Compound, System, Functional, Remark, Result
Mo((CH3)3CN)2(N(CH3)2)2 adsorbed on Mo(110) precovered with 1.7 N(CH3)2 per nm², 1.75 nm² cell, optB88-vdW//rev-vdW-DF2, the same calculation in rev-vdW-DF2 missed its lab check on clean surfaces, adsorption energy (negative if bound) -4.25 eV; change in adsorption energy from the clean surface (positive if weaker) 0.44 eV
HfCp2Me2 adsorbed on amorphous SiO2 with 4.1 OH per nm², "coverage 0.69 per nm², intact", r2SCAN+rVV10, "this method missed its lab check; one small patch, and a learned potential made the glass; the surface is metastable, as it has a lower form", adsorption energy (negative if bound) -1.18 eV
C2H6 adsorbed on Si-terminated IrSi(011) (axes b < a < c), -, rev-vdW-DF2, this method missed its lab check, adsorption energy (negative if bound) -0.25 eV; formation energy (against CH4(g) and H2(g)) 0.46 eV
"GaEt3 adsorbed on fluorinated monoclinic HfO2(001), with 7.6 bridging F per nm²", "coverage 0.95 per nm², intact", r2SCAN+rVV10, "not checked against measurements; one of several forms of this termination; the surface is metastable, as it has a lower form", adsorption energy (negative if bound) -1.45 eV
O₂ adsorbed on bare hexagonal La₂O₃(0001), "coverage 0.83 per nm², intact", r2SCAN+rVV10, not checked against measurements, adsorption energy (negative if bound) -0.17 eV
HCl adsorbed at the bare (001) face of β-Mo₂N, "coverage 0.69 per nm², intact", RPBE, "the same calculation in r2SCAN+rVV10 missed its lab check; the surface is metastable, as it has a lower form; at best metastable, as a reacted form is lower in r2SCAN+rVV10", adsorption energy (negative if bound) -0.05 eV
"pyridine adsorbed on GaN(0001), with NH2 on three in four of the top Ga atoms and NH3 on the rest", "coverage 0.95 per nm², intact", r2SCAN+rVV10, not checked against measurements; the slab has an unscreened polarization field, adsorption energy (negative if bound) -0.53 eV
"atomic Cl adsorbed on Si(111), with one Cl on each top Si atom", coverage 0.87 per nm², HSE06-D3//r2SCAN+rVV10, not checked against measurements; a bond of the surface opens, adsorption energy (negative if bound) -0.36 eV; adsorption energy (against half a free Cl2 molecule) 0.96 eV
PH3 adsorbed on bare amorphous InGaZnO4, "coverage 0.86 per nm², intact", rev-vdW-DF2//r2SCAN+rVV10, "not checked against measurements; one small patch, and a learned potential made the glass", adsorption energy (negative if bound) -1.02 eV
"SiFI₃ adsorbate on NbSi₂(10-12), Si-terminated", -, rev-vdW-DF2, this method missed its lab check, "adsorption energy (negative if bound) -0.76 eV; formation energy (against HF(g), SiH4(g), HI(g) and H2(g)) -3.93 eV"
imidazole adsorbed on bare Ru(0001), "coverage 0.99 per nm², intact", rev-vdW-DF2, the same calculation in r2SCAN+rVV10 missed its lab check, adsorption energy (negative if bound) -1.75 eV
H₂ on Si-precovered Ir(111) (16.5 Si/nm²), 1.03 nm² cell, optB88-vdW//rev-vdW-DF2, the same calculation in rev-vdW-DF2 missed its lab check on clean surfaces; the surface itself rearranges; the layer has a lower arrangement that the search missed; the layer is metastable, adsorption energy (negative if bound) -0.18 eV; change in adsorption energy from the clean surface (positive if weaker) -0.12 eV